{"formula": "Cd2AgZn", "sg": "P4mm", "xc": "r2SCAN+SOC", "average volume per atom [Å^3/atom]": 18.3}
{"formula": "LiNbOsPb", "sg": "F-43m", "xc": "DFT-PBEsol", "static relative permittivity": 49.5}
{"formula": "Al₂Fe₆Ga₃V", "sg": "Immm", "xc": "DFT-PBEsol", "ΔHf [eV/atom]": -0.28}
{"formula": "AgCu₄Y", "sg": "F-43m", "case": "using the YPd₄Ag cell parameters", "xc": "DFT-HSE06", "density of states within about 0.2 eV of the Fermi energy [states/eV per atom]": 0.538}
{"formula": "Al₄GaZn", "sg": "P4/mmm", "case": "using the Mg₄ZnGa cell parameters", "xc": "DFT-PBEsol", "bulk resistivity × MFP, c direction [10⁻¹⁶ Ω m²]": 6.228}
{"formula": "IrNi2Ge4", "sg": "R-3m", "xc": "DFT-HSE06", "ΔHf [eV/atom]": -0.26}
{"formula": "NbNiCuIn", "sg": "F-43m", "case": "on the lattice of HfNiCuIn", "xc": "DFT-PBEsol", "remark": "without LO-TO splitting", "ω_max(Γ) [cm-1]": 172}
{"formula": "Pd2GaSi", "sg": "P4/mmm", "xc": "DFT-PBEsol", "density of states within about 0.2 eV of the Fermi energy [states/eV per atom]": 0.310, "avg. Fermi velocity vF [10⁵ m/s]": 8.139, "GH [GPa]": 32.71, "modulus of elasticity (Hill average) [GPa]": 91.97, "second-order elastic constant C11 [GPa]": 203.2, "second-order elastic constant C12 [GPa]": 151.9}
{"formula": "TeS", "sg": "P1", "case": "-1% biaxial strain in the (001) plane", "xc": "DFT-PBEsol", "distance from Te to its farthest first-shell neighbor [Å]": 2.568, "ε⊥ (normal to the (001) plane) [%]": 0.643}
{"formula": "Pt4CuAgGa2", "sg": "Cmmm", "xc": "rev-vdW-DF2", "density of states within about 0.4 eV of the Fermi energy [states/eV per atom]": 0.260}
{"formula": "AlCl₆Lu", "sg": "C2", "xc": "MACE-MPA-0+D3(BJ) (machine-learned potential)", "GH [GPa]": 8.09, "modulus of elasticity (Hill average) [GPa]": 20.54, "VRH Poisson's ratio": 0.270}
{"formula": "AsAuLi₂", "sg": "P6₃/mmc", "xc": "DFT-HSE06", "second-order elastic constant C33 [GPa]": 82.84, "second-order elastic constant C44 [GPa]": 18.23, "VRH Poisson's ratio": 0.313, "polycrystalline P-wave velocity [km s⁻¹]": 3.515, "polycrystalline transverse sound velocity [km s⁻¹]": 1.833, "Debye temperature (elastic) [K]": 238.2}
{"formula": "AgPd₇", "sg": "Fm-3m", "xc": "EAM (force field)", "lowest q = 0 optical phonon frequency ν_opt (minus sign if imaginary) [cm-1]": 81.17}
{"formula": "AlMn", "sg": "Pm-3m", "case": "+2% equibiaxial strain in (111)", "xc": "DFT-r2SCAN", "density of states within about 0.2 eV of the Fermi energy [states/eV per atom]": 0.504, "avg. Fermi velocity vF [10⁵ m/s]": 5.480, "spin polarization P close to the Fermi level [%]": -46.11, "largest local magnetic moment (spin contribution) [μB]": 3.478, "energy difference ΔE with respect to the unstrained lattice [meV atom⁻¹]": 10.17, "mean biaxial stress (tension positive) [GPa]": 5.626, "measured": "unstrained AlMn (τ, P4/mmm): ordered moment 1.94 μB (for Mn)"}
{"formula": "Rh3Sn", "sg": "Pm-3m", "xc": "DFT-HSE06", "density of states within about 0.2 eV of the Fermi energy [states/eV per atom]": 0.549, "avg. Fermi velocity vF [10⁵ m/s]": 5.194}
{"formula": "MoPt", "sg": "Amm2", "xc": "DFT-PBEsol", "ΔHf [eV/atom]": -0.29}
{"formula": "HfSe", "sg": "I4₁md", "xc": "DFT (LDA)", "lowest q = 0 optical phonon frequency ν_opt (minus sign if imaginary) [cm-1]": 112.2}
{"formula": "In₆ScY", "sg": "P4/mmm", "xc": "revTPSS", "density of states within about 0.2 eV of the Fermi energy [states/eV per atom]": 0.544}
{"formula": "In₂S₃Si₂Te₃", "sg": "Cm", "xc": "DFT (LDA)", "remark": "doubtful: it includes the strain energy of another functional's geometry", "ΔHf [eV/atom]": -0.41}
{"formula": "HfSeTe", "sg": "F-43m", "xc": "DFT-r2SCAN", "polycrystalline P-wave velocity [km s⁻¹]": 3.045, "polycrystalline transverse sound velocity [km s⁻¹]": 1.762, "Debye temperature (elastic) [K]": 189.0}
{"formula": "CoIn₄IrSr₂", "sg": "Amm2", "xc": "DFT-r2SCAN", "density of states within about 0.4 eV of the Fermi energy [states/eV per atom]": 0.688, "ω_max(Γ) of the simulation cell [cm-1]": 174.8, "excess enthalpy over a mechanical mixture of Cmcm SrIrIn₂ and Cmcm SrCoIn₂ [meV atom⁻¹]": 5.081}
{"formula": "CsRb2ReO4", "sg": "I-4", "xc": "DFT-HSE06", "ΔHf [eV/atom]": -1.62}
{"formula": "Ga₂HgSc₃", "sg": "P4/mmm", "xc": "DFT-r2SCAN", "density ρ [g/cc]": 6.715, "⟨dNN⟩ [Å]": 2.915, "a-axis length [Å]": 3.341, "c-axis length [Å]": 10.52, "⟨d⟩ from the Hg site to its 8 NNs [Å]": 3.029}
{"formula": "CsNi₂O₄Rb₃", "sg": "Amm2", "xc": "DFT-PBEsol", "lowest q = 0 optical phonon frequency ν_opt (minus sign if imaginary) [cm-1]": 44.94}
{"formula": "hexagonal GePd₂", "xc": "HSE12", "average volume per atom [Å^3/atom]": 14.8}
{"formula": "BaNi₂O₇Pb₂", "sg": "I4/mmm", "xc": "DFT-HSE06", "remark": "not the ground state", "second-order elastic constant C44 [GPa]": 53.59, "largest local magnetic moment (spin contribution) [μB]": 1.766, "VRH Poisson's ratio": 0.299, "polycrystalline P-wave velocity [km s⁻¹]": 5.231, "polycrystalline transverse sound velocity [km s⁻¹]": 2.804, "Debye temperature (elastic) [K]": 394.0}
{"formula": "Ba₃S₆SnSr₂", "sg": "C2", "xc": "DFT-HSE06", "remark": "doubtful", "hole effective mass (harmonic mean over directions) [m₀]": 1.257}
{"formula": "BiIn₂Sb", "sg": "I-42d", "xc": "GAM", "average volume per atom [Å^3/atom]": 41.1}
{"formula": "GeO₈Sn₃", "sg": "P-4m2", "case": "+2% equibiaxial strain in (110)", "xc": "rigid-ion Morse (force field)", "energy difference ΔE with respect to the unstrained lattice [meV atom⁻¹]": 7.801, "mean biaxial stress (tension positive) [GPa]": 4.938}
{"formula": "Au₂BiIn₂Sb", "sg": "P-4m2", "case": "+3% equibiaxial strain in (001)", "xc": "DFT (LDA)", "remark": "doubtful", "energy difference ΔE with respect to the unstrained lattice [meV atom⁻¹]": 14.04}
{"formula": "CuNi₄Ti", "sg": "F-43m", "case": "using the ScNi₄Cu cell parameters", "xc": "SevenNet-0 (machine-learned potential)", "remark": "without LO-TO splitting", "ω_max(Γ) [cm-1]": 372}
{"formula": "rosiaite-type CaO₆Sb₂", "xc": "DFT-PBEsol", "lowest q = 0 optical phonon frequency ν_opt (minus sign if imaginary) [cm-1]": 133.4, "average lattice thermal conductivity at 300 K [W/m·K]": 10.49, "κ_lat ⊥ c at 300 K [W/m·K]": 13.27, "κph ∥ c at 300 K [W/m·K]": 4.940, "direction-averaged lattice contribution to the thermal conductivity at 300 K with every element isotopically pure [W/m·K]": 10.60}